DFT results

We ran r2SCAN ΔSCF on a Ga atom (neighbours O at 1.86, 1.90, 1.95 and 1.99 Å; H at 1.72 Å; nearest metal Ga at 3.00 Å; 1.72 Å from the defect) at an O vacancy holding two H (charge +2; as one H on metal and a hydroxyl; the missing O was bonded to 2 In and 2 Ga; nearest metals Ga at 1.8 Å, In at 2.0 Å, Ga at 2.4 Å, In at 2.6 Å and In at 3.7 Å) in non-crystalline InGaZnO4 formed by cooling at 270 kelvin per picosecond (remark: not checked against measurements; a learned potential made the glass; without the cell's charged background, about 0.2 eV higher per unit of positive charge) and found that its Ga 2p XPS binding energy shift vs. the mean over Ga atoms in the defect-free film is 0.38 eV.